First-principles data

AlPtMn (space group P63/mmc)
functional: DFT-r2SCAN
absorptive part of the interband relative permittivity at 3 eV: 9.7
absorptive part of the interband relative permittivity at 5 eV: 6.9

Ga3ZnSc2 (space group Fmmm)
functional: DFT-r2SCAN
absorptive part of the interband relative permittivity at 0.5 eV: 25
absorptive part of the interband relative permittivity at 0.75 eV: 25
absorptive part of the interband relative permittivity at 1 eV: 21
absorptive part of the interband relative permittivity at 1.25 eV: 20
absorptive part of the interband relative permittivity at 1.5 eV: 18
absorptive part of the interband relative permittivity at 2 eV: 21